First-principles data

Fe3Ni3O8 [Imm2], [001] axis strained uniaxially by +1.6%
functional: DFT (PBEsol)
remark: doubtful
unit-cell parameter a: 5.577 Å
lattice parameter b: 5.703 Å
c lattice constant: 8.278 Å
crystallographic density Dx: 5.949 g cm⁻³
average nearest-neighbor distance: 1.892 Å
min. O–1NN distance: 1.862 Å

Hf2Ta2TiSe10 [P3m1]
functional: rev-vdW-DF2
average volume per atom: 22.9 Å3/atom

Pb3Ge5 [P3m1]
functional: DFT (LDA)
electronic density of states near the Fermi level (within about 0.2 eV): 0.326 states/eV per atom

Cs2Au2Br3Cl3 [Fmm2], -1.2% biaxial strain in the (100) plane
functional: DFT (PBE)
unit-cell parameter a: 11.13 Å
lattice parameter b: 11.55 Å
c lattice constant: 10.76 Å
crystallographic density Dx: 4.831 g cm⁻³
average nearest-neighbor distance: 2.720 Å
lattice strain Δd/d0 of the (100) planes: 0.805 %

Sc2V2CoCu [P4/mmm]
functional: DFT (PBEsol)
crystallographic density Dx: 5.874 g cm⁻³
average nearest-neighbor distance: 2.638 Å
unit-cell parameter a: 2.926 Å
c lattice constant: 10.38 Å
average nearest-neighbor distance at the 8-coordinate Co site: 2.491 Å

Sc3V3Tl2C2 [P-4m2], +1% biaxial strain in the (110) plane
functional: PET-OMat-S (machine-learned potential)
total energy per atom referenced to zero strain: 2.320 meV/atom
average of the two in-plane principal stresses (tension taken as positive): 2.257 GPa

ZrHf3O8 [C222]
functional: hybrid DFT (HSE06)
calculated band gap: 5.87 eV

NbWTe4, two-dimensional structure
functional: PBE+SOC
electronic density of states near the Fermi level (within about 0.2 eV): 0.643 states/eV per atom

BO2N, two-dimensional structure, +1% in-plane uniaxial strain perpendicular to the shortest lattice vector
functional: PBE0@PBE
calculated Eg^dir: 3.236 eV

Bi3AsO7 [P-1], (001) plane strained biaxially by +1%
functional: SevenNet-l3i5 (machine-learned potential)
average volume per atom: 14.8 Å3/atom

Sb3AsS3 [R3m]
functional: DFT (PBEsol)
average volume per atom: 27.7 Å3/atom

BaTl2 [P63/mmc], +1% biaxial strain in the (0001) plane
functional: DFT (PBEsol)
remark: doubtful
electronic density of states near the Fermi level (within about 0.2 eV): 0.183 states/eV per atom